formula & symmetry & case & theory & remark & result \\
\hline
La3ScO6 & No. 6 & - & SevenNet-l3i5 (machine-learned potential) & - & formation energy -3.4 eV per atom \\
InGa2PBi2 & No. 119 & uniaxial strain ∥ [100]: -1% & LDA & - & density of states within about 0.2 eV of the Fermi level 0.149 states/eV per atom \\
Hg2SSe & P-4m2 & -0.5% biaxial strain in the (001) plane & MACE-MPA-0 (machine-learned potential) & - & energy relative to the unstrained cell 0.149 meV/atom; mean in-plane stress, positive in tension -0.166 GPa \\
Ba2TiSnO6 & No. 123 & -3% isotropic strain within the (110) plane & PET-MAD-S 1.6 (machine-learned potential) & - & volume 13 Å³ per atom \\
ordered CuIn0.5Ga0.5O2 & No. 187 & - & GGA-PBE & - & volume 13 Å³ per atom \\
Ag2TaNbO6 & R3 & +4.5% biaxial strain in the (0001) plane, other dimensions held & GGA-PBEsol & - & energy relative to the unstrained cell 45.97 meV/atom; mean in-plane stress, positive in tension 12.11 GPa \\
Ba2Bi2O5 & No. 14 & -1.2% isotropic strain within the (001) plane & r²SCAN & - & hole mass (harmonic mean over directions) 1.419 m_e; energy relative to the unstrained cell 2.233 meV/atom; mean in-plane stress, positive in tension -1.416 GPa \\
FePtNi2 & No. 10 & +1.5% isotropic strain within the (010) plane & EAM (force field) & - & energy relative to the unstrained cell 1.902 meV/atom; mean in-plane stress, positive in tension 1.619 GPa \\
Pt3NiSi4 & No. 6 & -1% isotropic strain within the (010) plane & GGA-PBE & - & longest distance from Pt to its first shell of neighbours 2.917 Å; strain normal to the (010) plane 1.089 % \\
Ti3Ta2NbC6 & P3m1 & - & GGA-PBEsol & - & lattice constant a 3.097 Å; lattice constant c 15.13 Å; density 8.861 g/cm³; mean distance to the nearest neighbour 2.180 Å; shortest distance from Nb to its first shell of neighbours 2.203 Å; longest distance from Nb to its first shell of neighbours 2.206 Å \\
Cd2HfGeO6 & No. 146 & - & GGA-PBEsol & - & electron effective mass 0.28 electron masses \\
scacchite (MnCl2) & R-3m & - & LDA & not the ground state & shear modulus (Hill average) 14.23 GPa; Young's modulus (Hill average) 37.16 GPa; elastic constant C11 75.81 GPa; elastic constant C12 27.33 GPa; elastic constant C13 16.82 GPa; elastic constant C33 36.10 GPa \\
In2AlBi3 & No. 156 & keeping the In2AlSb3 lattice & GGA-PBEsol & - & elastic constant C33 86.15 GPa; elastic constant C44 14.55 GPa; Poisson's ratio (Hill average) 0.370; longitudinal speed of sound in a polycrystal 3.241 km/s; transverse speed of sound in a polycrystal 1.472 km/s; elastic Debye temperature 154.3 K \\
cubic SrZrO3 & - & - & r²SCAN & - & lowest optical phonon at the zone centre (negative if imaginary) -56.55 cm⁻¹ \\
IrFeCTe & No. 31 & - & GGA-PBEsol & - & formation energy 0.4 eV per atom \\
GaAl2P3 & No. 63 & - & PET-OMat-S (machine-learned potential) & - & formation energy -0.3 eV per atom \\